Within r2SCAN with HSE06 band edges, interstitial Cu in Cu2O3 (space group Fdd2) (in equilibrium with the phases into which the crystal would decompose) (remark: further charges may be stable) is found to have a defect formation energy at mid-gap of 0.21 eV. Within r2SCAN+U, the BaPr₂NiO₅ (011) surface (space group Immm) (a half-occupied layer of Ba termination above O) (remark: 4f levels left out) is found to have a theoretical band gap at the surface of 2.33 eV. Within r²SCAN, a dilute Mo solute in B2 RuAl (remark: it replaces Al; with a chemical potential of -1.42 eV for the replaced atom) is found to have a ΔH_sol (elemental solute reference) of -0.82 eV. The P vacancy in Ca₅Al₂P₆ (space group Pbam) (site 4h at 0.01 0.41 0.5) was studied in HSE06 (remark: further charges may be stable), where its transition level ε(+/0) measured from the VBM equals 0.71 eV, its transition level ε(+/0) measured down from the CBM equals 0.48 eV, its transition level ε(0/-) measured from the VBM equals 0.99 eV and its transition level ε(0/-) measured down from the CBM equals 0.20 eV.